Computed values

formula; case; functional; remark; ¹⁷O quadrupole coupling C_Q (eQV_zz/h) [MHz]; quadrupolar asymmetry parameter η_Q
amorphous InGaZnO₄ with a low mass density of 5.24 g cm⁻³; "O atom (of a hydroxyl; neighbours Zn at 1.99 Å (which has 4 O), In at 2.19 Å (4 O); H at 0.968 Å; 0.97 Å from the defect) at interstitial H (charge -1; as a hydroxyl; nearest metals In at 2.6 Å, Zn at 2.6 Å, Ga at 3.0 Å, Ga at 3.0 Å and Ga at 3.1 Å)"; r2SCAN; "such values missed their lab check; a learned potential made the glass; metals trap two of the electrons, and in HSE06 such forms are almost never as stable as charge +1"; -6.49; 0.62